First-principles data

MnAl2O4 spinel (space group Fd-3m) | r²SCAN+U+rVV10 | maximum local magnetic moment 4.00 μ_B | saturation magnetic polarisation Js 0.00 T | energy advantage of parallel spin alignment over the best alternative arrangement -30 meV per magnetic atom [measured: ordered moment = 3.7 μB (spinel, for Mn, neutron diffraction)]
hexagonal BaLa2Hg6 (space group P6/mmm, hexagonal) | r2SCAN meta-GGA | maximum local magnetic moment 0.10 μ_B | saturation magnetic polarisation Js 0.02 T | magnitude of the spin polarization at the Fermi level 20 % | energy advantage of parallel spin alignment over the best alternative arrangement 1.6 meV per magnetic atom
triclinic Ca2CoFeO6 (space group P-1, triclinic) | r²SCAN+U | maximum local magnetic moment 3.12 μ_B | saturation magnetic polarisation Js 0.77 T | magnitude of the spin polarization at the Fermi level 100 % | energy advantage of parallel spin alignment over the best alternative arrangement 44 meV per magnetic atom
TiCuAl (space group Amm2) | r2SCAN meta-GGA | maximum local magnetic moment 1.00 μ_B | saturation magnetic polarisation Js 0.34 T | magnitude of the spin polarization at the Fermi level 17 % | energy advantage of parallel spin alignment over the best alternative arrangement 25 meV per magnetic atom
tetragonal PtRhO4 (space group I41md, tetragonal) | r2SCAN meta-GGA (remark: the magnetic order is undecided) | maximum local magnetic moment 0.33 μ_B | saturation magnetic polarisation Js 0.16 T | magnitude of the spin polarization at the Fermi level 33 % | energy advantage of parallel spin alignment over the best alternative arrangement 2 meV per magnetic atom
tetragonal MnPd3Ge (space group P4/nmm, tetragonal) | DFT (PBE) | maximum local magnetic moment 3.80 μ_B | saturation magnetic polarisation Js 0.00 T | magnitude of the spin polarization at the Fermi level 0.0 % | energy advantage of parallel spin alignment over the best alternative arrangement -218 meV per magnetic atom
Mn3Cu3GeAs2 (space group P-62m) | DFT (PBE) | maximum local magnetic moment 3.51 μ_B | saturation magnetic polarisation Js 0.00 T | magnitude of the spin polarization at the Fermi level 0.0 % | energy advantage of parallel spin alignment over the best alternative arrangement -145 meV per magnetic atom
hexagonal GdRu3Si2 (space group P6/mmm, hexagonal) | DFT (PBE) | maximum local magnetic moment 7.00 μ_B | saturation magnetic polarisation Js 0.76 T | magnitude of the spin polarization at the Fermi level 22 % | energy advantage of parallel spin alignment over the best alternative arrangement 9 meV per magnetic atom
monoclinic Cr3O4(OH)2 (space group Cm, monoclinic) | r²SCAN+U | maximum local magnetic moment 2.35 μ_B | saturation magnetic polarisation Js 0.98 T | energy advantage of parallel spin alignment over the best alternative arrangement 5 meV per magnetic atom
orthorhombic MnIBr (space group Pmn21, orthorhombic) | r2SCAN meta-GGA | maximum local magnetic moment 4.47 μ_B | saturation magnetic polarisation Js 0.00 T | energy advantage of parallel spin alignment over the best alternative arrangement -41 meV per magnetic atom
SrNi3 (space group R-3m) | r2SCAN meta-GGA (remark: the magnetic order is undecided) | maximum local magnetic moment 0.44 μ_B | saturation magnetic polarisation Js 0.14 T | magnitude of the spin polarization at the Fermi level 36 % | energy advantage of parallel spin alignment over the best alternative arrangement 0.0 meV per magnetic atom
orthorhombic ThIn (space group Cmcm, orthorhombic) | r2SCAN meta-GGA (remark: the magnetic order is undecided) | maximum local magnetic moment 0.08 μ_B | saturation magnetic polarisation Js 0.04 T | magnitude of the spin polarization at the Fermi level 14 % | energy advantage of parallel spin alignment over the best alternative arrangement 3 meV per magnetic atom
K2Lu2Pb2F (space group I4/mmm) | r2SCAN meta-GGA | maximum local magnetic moment 0.11 μ_B | saturation magnetic polarisation Js 0.04 T | magnitude of the spin polarization at the Fermi level 7 % | energy advantage of parallel spin alignment over the best alternative arrangement 12.1 meV per magnetic atom
monoclinic Cs2CoGaO4 (space group C2, monoclinic) | r²SCAN+U | maximum local magnetic moment 2.74 μ_B | saturation magnetic polarisation Js 0.00 T | energy advantage of parallel spin alignment over the best alternative arrangement -208 meV per magnetic atom
GdPd6Pt (space group Fm-3m) | DFT (PBE) | maximum local magnetic moment 6.91 μ_B | saturation magnetic polarisation Js 0.62 T | magnitude of the spin polarization at the Fermi level 0.0 % | energy advantage of parallel spin alignment over the best alternative arrangement 0.0 meV per magnetic atom
cubic HfZrCo4 (space group F-43m, cubic) | DFT (PBE) | maximum local magnetic moment 0.59 μ_B | saturation magnetic polarisation Js 0.27 T | magnitude of the spin polarization at the Fermi level 36 % | energy advantage of parallel spin alignment over the best alternative arrangement 3 meV per magnetic atom